ZnMnCrTe₃ [P3m1, No. 156]; r2SCAN+rVV10; largest local moment: 4.46 μ_B; μ_0M_s: 0.34 T; magnitude of the spin polarisation of the Fermi-level density of states: 100 %; energy of the lowest non-ferromagnetic order relative to the ferromagnetic state: -69 meV per magnetic atom
Pt₂FeGa [I4/mmm, No. 139]; r²SCAN; largest local moment: 3.23 μ_B; μ_0M_s: 0.71 T; magnitude of the spin polarisation of the Fermi-level density of states: 35 %; energy of the lowest non-ferromagnetic order relative to the ferromagnetic state: 33 meV per magnetic atom
Cs₂Cm₂O₅ [Fmmm, No. 69]; r²SCAN (remark: the magnetic order is undecided); largest local moment: 5.97 μ_B; μ_0M_s: 0.69 T
Co2Sn2Ge [P-3m1]; r²SCAN (remark: the magnetic order is undecided); largest local moment: 2.04 μ_B; μ_0M_s: 0.22 T; magnitude of the spin polarisation of the Fermi-level density of states: 32 %; energy of the lowest non-ferromagnetic order relative to the ferromagnetic state: 0.0 meV per magnetic atom
Ba2LaAg2 [R-3]; r²SCAN; largest local moment: 0.08 μ_B; μ_0M_s: 0.02 T; magnitude of the spin polarisation of the Fermi-level density of states: 2 %
Zr2RuO6 [Pc]; r²SCAN; largest local moment: 1.15 μ_B; μ_0M_s: 0.01 T; magnitude of the spin polarisation of the Fermi-level density of states: 15 %
NiTiMoO₆ [Pbcn, No. 60]; r2SCAN+U; largest local moment: 1.69 μ_B; μ_0M_s: 0.00 T; energy of the lowest non-ferromagnetic order relative to the ferromagnetic state: -5 meV per magnetic atom
MnFe₂IrO₆ [C2/m, No. 12]; r2SCAN+U; largest local moment: 3.74 μ_B; μ_0M_s: 0.00 T; magnitude of the spin polarisation of the Fermi-level density of states: 0.00 %
CuMn₂O₄ [P1̄, No. 2]; r2SCAN+U; largest local moment: 3.31 μ_B; μ_0M_s: 0.00 T; energy of the lowest non-ferromagnetic order relative to the ferromagnetic state: -69 meV per magnetic atom
Cr₂RuS₅ [P1̄, No. 2]; r2SCAN+rVV10; largest local moment: 2.64 μ_B; μ_0M_s: 0.05 T; energy of the lowest non-ferromagnetic order relative to the ferromagnetic state: -105 meV per magnetic atom
Fe₃Ga₄Al₃ [Im3̄m, No. 229]; r²SCAN; largest local moment: 2.15 μ_B; μ_0M_s: 0.12 T; magnitude of the spin polarisation of the Fermi-level density of states: 16 %; energy of the lowest non-ferromagnetic order relative to the ferromagnetic state: -43 meV per magnetic atom
Y2FeS4 [Cm]; r2SCAN+rVV10; largest local moment: 2.89 μ_B; μ_0M_s: 0.00 T
TlVF3 [P63mc]; r²SCAN; largest local moment: 2.16 μ_B; μ_0M_s: 0.00 T; energy of the lowest non-ferromagnetic order relative to the ferromagnetic state: -117 meV per magnetic atom
NiInO₃ [R3, No. 146]; r2SCAN+U; largest local moment: 1.56 μ_B; μ_0M_s: 0.22 T; energy of the lowest non-ferromagnetic order relative to the ferromagnetic state: 16 meV per magnetic atom
LuScVFe₃ [P6₃mc, No. 186]; r²SCAN; largest local moment: 2.49 μ_B; μ_0M_s: 0.33 T; magnitude of the spin polarisation of the Fermi-level density of states: 17 %
BaCoN [Pnma, No. 62]; r²SCAN; largest local moment: 1.54 μ_B; μ_0M_s: 0.00 T
CuNiCoFeO₄ [Pbca, No. 61]; r2SCAN+U; largest local moment: 3.86 μ_B; μ_0M_s: 0.00 T; energy of the lowest non-ferromagnetic order relative to the ferromagnetic state: -69 meV per magnetic atom
FeP₃N₆ [Pna2₁, No. 33]; r2SCAN+rVV10; largest local moment: 3.66 μ_B; μ_0M_s: 0.00 T; energy of the lowest non-ferromagnetic order relative to the ferromagnetic state: -45 meV per magnetic atom
RuO₂ [Pbcn, No. 60]; r²SCAN; largest local moment: 0.78 μ_B; μ_0M_s: 0.00 T; magnitude of the spin polarisation of the Fermi-level density of states: 0.00 %; energy of the lowest non-ferromagnetic order relative to the ferromagnetic state: -65 meV per magnetic atom
NiCoIr2O6 [I41/amd]; r2SCAN+U (remark: the magnetic order is undecided); largest local moment: 2.50 μ_B; μ_0M_s: 0.30 T; magnitude of the spin polarisation of the Fermi-level density of states: 96 %; energy of the lowest non-ferromagnetic order relative to the ferromagnetic state: -29 meV per magnetic atom
YOsO₄ [P2₁, No. 4]; HSE; largest local moment: 1.25 μ_B; μ_0M_s: 0.00 T; energy of the lowest non-ferromagnetic order relative to the ferromagnetic state: -195 meV per magnetic atom
HfRuTaO7 [P21/c]; r2SCAN+rVV10; largest local moment: 1.08 μ_B; μ_0M_s: 0.00 T; energy of the lowest non-ferromagnetic order relative to the ferromagnetic state: -148 meV per magnetic atom
HgNi₅O₆ [R3̄m, No. 166]; r2SCAN+U; largest local moment: 1.67 μ_B; μ_0M_s: 0.00 T; energy of the lowest non-ferromagnetic order relative to the ferromagnetic state: -84 meV per magnetic atom
BaMn₂O₆ [P4/mmm, No. 123]; r²SCAN; largest local moment: 2.03 μ_B; μ_0M_s: 0.00 T; magnitude of the spin polarisation of the Fermi-level density of states: 0.00 %; energy of the lowest non-ferromagnetic order relative to the ferromagnetic state: -115 meV per magnetic atom
YRuVO₆ [Pc, No. 7]; r²SCAN; largest local moment: 0.91 μ_B; μ_0M_s: 0.00 T; magnitude of the spin polarisation of the Fermi-level density of states: 0.00 %
Bi₂Cu₂O₅ [Pbcn, No. 60]; r2SCAN+rVV10; largest local moment: 0.57 μ_B; μ_0M_s: 0.00 T; energy of the lowest non-ferromagnetic order relative to the ferromagnetic state: -76 meV per magnetic atom
Ni3CoO4 [R-3m]; HSE; largest local moment: 2.60 μ_B; μ_0M_s: 0.16 T; energy of the lowest non-ferromagnetic order relative to the ferromagnetic state: -95 meV per magnetic atom
ZnFeAuSe3 [P21]; r2SCAN+rVV10; largest local moment: 3.45 μ_B; μ_0M_s: 0.00 T; energy of the lowest non-ferromagnetic order relative to the ferromagnetic state: -285 meV per magnetic atom
HfCoPdSn [F4̄3m, No. 216]; r2SCAN+rVV10; largest local moment: 1.55 μ_B; μ_0M_s: 0.00 T; magnitude of the spin polarisation of the Fermi-level density of states: 0.00 %; energy of the lowest non-ferromagnetic order relative to the ferromagnetic state: -57 meV per magnetic atom
Cu₂CrO₅ [C2/m, No. 12]; r2SCAN+U (remark: the magnetic order is undecided); largest local moment: 0.62 μ_B; μ_0M_s: 0.00 T; energy of the lowest non-ferromagnetic order relative to the ferromagnetic state: -12 meV per magnetic atom
SrLa [I4̄m2, No. 119]; r²SCAN; largest local moment: 0.49 μ_B; μ_0M_s: 0.00 T; magnitude of the spin polarisation of the Fermi-level density of states: 0.00 %; energy of the lowest non-ferromagnetic order relative to the ferromagnetic state: -25 meV per magnetic atom
CrVTe₄ [P2₁/m, No. 11]; r2SCAN+rVV10; largest local moment: 3.25 μ_B; μ_0M_s: 0.00 T; energy of the lowest non-ferromagnetic order relative to the ferromagnetic state: -41 meV per magnetic atom